Calculated properties

La5Al8 (space group R3m) by r²SCAN => net magnetization 0.00 μB/atom
Zr7Ta5Si6 (space group P-4m2) by GGA-PBE => net magnetization 0.00 μB/atom
NaCo2F6 (space group P1) by r2SCAN+U => net magnetization 0.11 μB/atom
(NH4)2(I2)I2 (space group C2/m) by r2SCAN+rVV10 => net magnetization 0.00 μB/atom
La4O4(O2)F2 (space group Pmm2) by r²SCAN => net magnetization 0.00 μB/atom
orthorhombic perovskite ScVO3 by GGA-PBE => net magnetization 0.40 μB/atom
EuBe2Ge2 (space group I4/mmm) by r²SCAN => net magnetization 1.40 μB/atom
MgHgMoO4 (space group F-43m) by r²SCAN => net magnetization 0.00 μB/atom